First-principles data

| Crystal | System | Functional | Remark | Result |
|---|---|---|---|---|
| thermal CoAl ALD (substrate: Al/Co-terminated CoAl(110), first pulse: CoH(PF₃)₄, second pulse: Al(CH₃CH(CH₂)CH₃)3) | doses: 10 Pa for 2 s then 100 Pa for 10 s, with 5 s purges | a mean-field microkinetic model on RPBE//rev-vdW-DF2 (worse than guessing on published processes) | this model missed its lab check; growth from the precursor alone may be false; no growth of CoAl; that may be false, as this functional puts deposition too far uphill | net Al growth per cycle (400 °C) 0.00 atoms/nm²; net Co growth per cycle (400 °C) 0.00 atoms/nm² |
| thermal ALD of Al3Ti on Al-terminated Al3Ti(110) from Ti(N(CH3)2)2Cl2, then AlI3, then H2 | doses: 10 Pa for 2 s then 100 Pa for 10 s then 100 Pa for 10 s, with 5 s purges | a mean-field microkinetic model on rev-vdW-DF2 (worse than guessing on published processes) | this model missed its lab check; growth from the precursor alone may be false; the model has no sink for the precursor's carbon, so any that stays limits growth; saturation is unsure, as dense layers rebuild the surface; etching, with solid TiC favoured; that may be false, as this functional puts deposition too far uphill | net Al growth per cycle (300 °C) -1.4 atoms/nm²; net Ti growth per cycle (300 °C) -0.48 atoms/nm² |
| thermal ALD of RuAl on Al-terminated RuAl(100) from RuF5, then Al(CH3)3, then H2 | doses: 10 Pa for 2 s then 100 Pa for 10 s then 100 Pa for 10 s, with 5 s purges | a mean-field microkinetic model on optB88-vdW//rev-vdW-DF2 (worse than guessing on published processes) | this model missed its lab check; saturation is unsure, as dense layers rebuild the surface; no growth of RuAl, with solid AlF3 favoured; that may be false, as this functional puts deposition too far uphill | net Al growth per cycle (100 °C) 0.00 atoms/nm²; net Ru growth per cycle (100 °C) 0.00 atoms/nm² |
| thermal ALD of Al3Sc on Al/Sc-terminated Al3Sc(111) from Sc(N(CH3)2)3, then Al(CH3)3 | doses: 10 Pa for 2 s then 100 Pa for 10 s, with 5 s purges | a mean-field microkinetic model on optB88-vdW//rev-vdW-DF2 (worse than guessing on published processes) | this model missed its lab check; growth from the precursor alone may be false; the model has no sink for the precursor's carbon, so any that stays limits growth; saturation is unsure, as dense layers rebuild the surface; no growth of Al3Sc, with solid C favoured; that may be false, as this functional puts deposition too far uphill; not yet steady | net Al growth per cycle (200 °C) -0.026 atoms/nm²; net Sc growth per cycle (200 °C) 0.00 atoms/nm²; net Al growth per cycle (300 °C) 0.00 atoms/nm²; net Sc growth per cycle (300 °C) 0.00 atoms/nm² |